Calculated properties

When tetragonal VLi₆Br₄Cl₄ (No. 139) is calculated with LDA (remark: doubtful: the cell and its end members may not have kept one structure), the formation energy referenced to the Fm3̄m phases of Li₆VCl₈ and Li₆VBr₈ is 13.10 meV per atom.